Simulation summary

Ca2Ir2In (No. 15) by DFT-r2SCAN => average atomic basin volume of calcium from Bader analysis 14.0 Å³, average atomic basin volume of iridium from Bader analysis 30.1 Å³, average atomic basin volume of indium from Bader analysis 23.8 Å³
Th3Ni4Si4 (Immm) by DFT-r2SCAN => average atomic basin volume of thorium from Bader analysis 21.6 Å³, average atomic basin volume of nickel from Bader analysis 15.1 Å³, average atomic basin volume of silicon from Bader analysis 17.4 Å³
Pt5Cu (No. 12) by DFT-r2SCAN => average atomic basin volume of platinum from Bader analysis 15.6 Å³, average atomic basin volume of copper from Bader analysis 10.3 Å³
PdPt2P (No. 63) by DFT-r2SCAN => average atomic basin volume of palladium from Bader analysis 15.4 Å³, average atomic basin volume of platinum from Bader analysis 16.9 Å³, average atomic basin volume of phosphorus from Bader analysis 11.1 Å³
BaInSn (No. 44) by DFT-r2SCAN => average atomic basin volume of barium from Bader analysis 30.9 Å³, average atomic basin volume of indium from Bader analysis 31.8 Å³, average atomic basin volume of tin from Bader analysis 41.7 Å³
FeCoAlSi (No. 47) by DFT-r2SCAN => average atomic basin volume of iron from Bader analysis 13.5 Å³, average atomic basin volume of cobalt from Bader analysis 13.7 Å³, average atomic basin volume of aluminum from Bader analysis 4.0 Å³, average atomic basin volume of silicon from Bader analysis 11.4 Å³
YbCdPb (P-62m) by DFT-r2SCAN => average atomic basin volume of ytterbium from Bader analysis 19.6 Å³, average atomic basin volume of cadmium from Bader analysis 25.5 Å³, average atomic basin volume of lead from Bader analysis 36.1 Å³
La2C2Cl (C2/c) by DFT-r2SCAN => average atomic basin volume of lanthanum from Bader analysis 22.8 Å³, average atomic basin volume of carbon from Bader analysis 15.1 Å³, average atomic basin volume of chlorine from Bader analysis 29.8 Å³
Y7Pt2Se2 (Imm2) by DFT-r2SCAN => average atomic basin volume of yttrium from Bader analysis 19.5 Å³, average atomic basin volume of platinum from Bader analysis 39.8 Å³, average atomic basin volume of selenium from Bader analysis 32.7 Å³
C17H17BrO3 (No. 2) by r²SCAN+rVV10 => average atomic basin volume of carbon from Bader analysis 8.8 Å³, average atomic basin volume of hydrogen from Bader analysis 6.7 Å³, average atomic basin volume of oxygen from Bader analysis 17.0 Å³, average atomic basin volume of bromine from Bader analysis 35.5 Å³
Ti3TaRh (C2/m) by DFT-r2SCAN => average atomic basin volume of titanium from Bader analysis 11.9 Å³, average atomic basin volume of tantalum from Bader analysis 23.4 Å³, average atomic basin volume of rhodium from Bader analysis 21.8 Å³
Cs4NpO5 (No. 79) by r²SCAN+U => average atomic basin volume of cesium from Bader analysis 34.7 Å³, average atomic basin volume of neptunium from Bader analysis 16.7 Å³, average atomic basin volume of oxygen from Bader analysis 17.1 Å³
Rb2Li2ThO4 (No. 12) by DFT-r2SCAN => average atomic basin volume of rubidium from Bader analysis 24.9 Å³, average atomic basin volume of lithium from Bader analysis 3.0 Å³, average atomic basin volume of thorium from Bader analysis 18.2 Å³, average atomic basin volume of oxygen from Bader analysis 17.8 Å³
Ga2Te2Se (No. 9) by r²SCAN+rVV10 => average atomic basin volume of gallium from Bader analysis 17.0 Å³, average atomic basin volume of tellurium from Bader analysis 39.0 Å³, average atomic basin volume of selenium from Bader analysis 35.5 Å³
CuAu14In (No. 38) by DFT-r2SCAN => average atomic basin volume of copper from Bader analysis 12.3 Å³, average atomic basin volume of gold from Bader analysis 18.0 Å³, average atomic basin volume of indium from Bader analysis 15.1 Å³
C7H8O3 (P21/c) by r²SCAN+rVV10 => average atomic basin volume of carbon from Bader analysis 8.3 Å³, average atomic basin volume of hydrogen from Bader analysis 5.5 Å³, average atomic basin volume of oxygen from Bader analysis 15.9 Å³
bismuth arsenate (No. 141) by DFT-r2SCAN => average atomic basin volume of bismuth from Bader analysis 16.2 Å³, average atomic basin volume of arsenic from Bader analysis 7.9 Å³, average atomic basin volume of oxygen from Bader analysis 15.3 Å³
C24H31BN9Tl (No. 160) by r²SCAN+rVV10 => average atomic basin volume of thallium from Bader analysis 32.6 Å³, average atomic basin volume of boron from Bader analysis 1.8 Å³, average atomic basin volume of carbon from Bader analysis 8.9 Å³, average atomic basin volume of nitrogen from Bader analysis 17.0 Å³, average atomic basin volume of hydrogen from Bader analysis 7.1 Å³
Ti8C4O3 (No. 12) by DFT-r2SCAN => average atomic basin volume of titanium from Bader analysis 9.4 Å³, average atomic basin volume of carbon from Bader analysis 12.8 Å³, average atomic basin volume of oxygen from Bader analysis 10.7 Å³
RbLiRuCl6 (P312) by r²SCAN+rVV10 => average atomic basin volume of rubidium from Bader analysis 28.5 Å³, average atomic basin volume of lithium from Bader analysis 3.5 Å³, average atomic basin volume of ruthenium from Bader analysis 12.5 Å³, average atomic basin volume of chlorine from Bader analysis 30.6 Å³
MgMoF5 (P21/c) by r²SCAN+U => average atomic basin volume of magnesium from Bader analysis 4.8 Å³, average atomic basin volume of molybdenum from Bader analysis 13.1 Å³, average atomic basin volume of fluorine from Bader analysis 15.0 Å³
Sc3SiC (No. 127) by DFT-r2SCAN => average atomic basin volume of scandium from Bader analysis 11.4 Å³, average atomic basin volume of silicon from Bader analysis 35.5 Å³, average atomic basin volume of carbon from Bader analysis 16.7 Å³
NaLiRhF5 (No. 15) by DFT-r2SCAN => average atomic basin volume of sodium from Bader analysis 8.9 Å³, average atomic basin volume of lithium from Bader analysis 2.9 Å³, average atomic basin volume of rhodium from Bader analysis 12.0 Å³, average atomic basin volume of fluorine from Bader analysis 14.9 Å³
CsPbTmBr6 (No. 149) by r²SCAN+rVV10 => average atomic basin volume of cesium from Bader analysis 40.4 Å³, average atomic basin volume of lead from Bader analysis 25.5 Å³, average atomic basin volume of thulium from Bader analysis 14.8 Å³, average atomic basin volume of bromine from Bader analysis 43.1 Å³
CaRh2Bi2 (P21/m) by DFT-r2SCAN => average atomic basin volume of calcium from Bader analysis 15.4 Å³, average atomic basin volume of rhodium from Bader analysis 23.6 Å³, average atomic basin volume of bismuth from Bader analysis 27.4 Å³
ZrSnSb (No. 129) by DFT-r2SCAN => average atomic basin volume of zirconium from Bader analysis 16.1 Å³, average atomic basin volume of tin from Bader analysis 25.0 Å³, average atomic basin volume of antimony from Bader analysis 30.9 Å³
NaSn2As2 (No. 166) by r²SCAN+rVV10 => average atomic basin volume of sodium from Bader analysis 10.0 Å³, average atomic basin volume of tin from Bader analysis 24.7 Å³, average atomic basin volume of arsenic from Bader analysis 33.9 Å³
PdIn10S10 (No. 55) by r²SCAN+rVV10 => average atomic basin volume of palladium from Bader analysis 23.1 Å³, average atomic basin volume of indium from Bader analysis 20.4 Å³, average atomic basin volume of sulfur from Bader analysis 27.5 Å³
Rb3Tl3SrBr8 (R-3m) by r²SCAN+rVV10 => average atomic basin volume of rubidium from Bader analysis 29.1 Å³, average atomic basin volume of thallium from Bader analysis 33.7 Å³, average atomic basin volume of strontium from Bader analysis 19.4 Å³, average atomic basin volume of bromine from Bader analysis 43.5 Å³
Fr2SnAs2 (No. 72) by r²SCAN+rVV10 => average atomic basin volume of francium from Bader analysis 46.9 Å³, average atomic basin volume of tin from Bader analysis 22.9 Å³, average atomic basin volume of arsenic from Bader analysis 43.1 Å³
RbSmGeSe4 (No. 19) by r²SCAN+rVV10 => average atomic basin volume of rubidium from Bader analysis 29.7 Å³, average atomic basin volume of samarium from Bader analysis 18.8 Å³, average atomic basin volume of germanium from Bader analysis 14.6 Å³, average atomic basin volume of selenium from Bader analysis 36.1 Å³
iron(II,III) sulfide (No. 2) by DFT-r2SCAN => average atomic basin volume of iron from Bader analysis 10.0 Å³, average atomic basin volume of sulfur from Bader analysis 24.1 Å³